Calculated properties

rhombohedral Y$_3$InSe$_6$ (R3); hybrid DFT (HSE06); theoretical least direct gap: 2.39 eV
rhombohedral Lu$_2$CI$_2$ (R$\bar{3}$m); HSE06+D3; theoretical least direct gap: 1.68 eV; density: 8.45 g/cm³